Calculated properties

reaction Ti(C$_{6}$H$_{6}$)$_{2}$(g) + 4 SiH$_{2}$I$_{2}$(g) → TiSi$_{2}$(s) + 2 C$_{6}$H$_{6}$(g) + 2 SiI$_{4}$(g) + 4 H$_{2}$(g) / r²SCAN+rVV10//rev-vdW-DF2 (remark: this method missed its lab check, putting depositions too far uphill) / electronic reaction energy -1.70 eV / reaction free energy with each gas at 1 bar (200 °C) -3.05 eV / reaction free energy with each gas at 1 bar (300 °C) -3.31 eV / reaction free energy with each gas at 1 bar (400 °C) -3.58 eV
W(s) formation from W(CO)$_{6}$(g) and 18 H$_{2}$(g) with 6 CH$_{4}$(g) and 6 H$_{2}$O(g) as by-products / optB88-vdW//rev-vdW-DF2 (remark: this method missed its lab check, putting depositions too far uphill) / electronic reaction energy -10.83 eV / reaction free energy with each gas at 1 bar (200 °C) -4.24 eV / reaction free energy with each gas at 1 bar (300 °C) -3.49 eV / reaction free energy with each gas at 1 bar (400 °C) -2.68 eV
reaction NiCl$_{2}$(g) + 1/2 N$_{2}$H$_{4}$(g) → Ni(s) + 1/2 N$_{2}$(g) + 2 HCl(g) / r²SCAN+rVV10//rev-vdW-DF2 (remark: this method missed its lab check, putting depositions too far uphill) / electronic reaction energy -1.11 eV / reaction free energy with each gas at 1 bar (200 °C) -1.80 eV / reaction free energy with each gas at 1 bar (300 °C) -1.90 eV / reaction free energy with each gas at 1 bar (400 °C) -2.00 eV
the reaction MoF5(g) + 5 Al(CH3)3(g) → Mo(s) + 5 Al(CH3)2F(g) + 5/2 C2H6(g) / RPBE//rev-vdW-DF2 (remark: this method missed its lab check, putting depositions too far uphill) / electronic reaction energy -7.60 eV / reaction free energy with each gas at 1 bar (200 °C) -7.88 eV / reaction free energy with each gas at 1 bar (300 °C) -7.98 eV / reaction free energy with each gas at 1 bar (400 °C) -8.08 eV